crystal, case, theory, remark, "core-level Ru 3d5/2 binding energy (from the Fermi level, calibrated to one measured line) [eV]", core-level Ru 3d5/2 binding-energy shift (relative to the substrate's own line) [eV], initial-state part of the Ru 3d5/2 shift (relative to the substrate's own line) [eV], final-state (screening) part of the Ru 3d5/2 shift (relative to the substrate's own line) [eV]
bare Ru(0001) slab, "surface Ru atom (bonded to 9 Ru, and to Hf of the adsorbate; 0.1 Å below the adsorbate-free surface's top heavy atom) beside intact adsorbed Hf(OEt)4, coverage 0.63 per nm²", r²SCAN ΔSCF on r²SCAN+rVV10 geometries, "its lab check passed, but had no case like this", 279.48, -0.51, -0.56, 0.05